| compound | space group | system | functional | remark | result |
|---|---|---|---|---|---|
| CaMgGe | Pnma | B on Ge's site | r²SCAN with HSE06 band edges | - | transition level above valence band (0/-1) 0.01 eV; transition level below conduction band (0/-1) 0.28 eV |
| Y3Mg3IrPd2 | P-62m | (0001) surface, ending in Y3Ir over Mg3Pd2 | r²SCAN | - | work function 3.24 eV |
| Zn2Ti3O8 | No. 212 | aluminum replacing zinc | r²SCAN with HSE06 band edges | further charges may be stable | zero phonon line (hole capture at charge 0) 4.02 eV; relaxation energy (hole capture at charge 0) 0.78 eV; mean phonon energy (hole capture at charge 0) 77 meV; lower bound on the Huang Rhys factor (hole capture at charge 0) 10.1; classical barrier to nonradiative capture (hole capture at charge 0) 3.39 eV; emission peak if radiative (hole capture at charge 0) 3.25 eV |
| Mo9O26 | P2/c | - | r²SCAN | - | net magnetic moment 0.00 μB per atom |